Calculated properties

| Crystal | Space group | Theory | Enthalpy of formation [eV/atom] |
|---|---|---|---|
| Ir₂LiTi | P4/mmm | r²SCAN | -0.62 |
| As₂Li₂YZn₂ | R3̄m | r²SCAN | -0.67 |
| Hg8Sb3O4F15 | P-1 | r²SCAN | -1.69 |
| AuMg₂Na | Fm3̄m | r²SCAN | -0.29 |